[LDA] Se (Pm-3m) (remark: doubtful: it includes the strain energy of another functional's geometry): energy relative to the C2/m phase = -4.35 meV per atom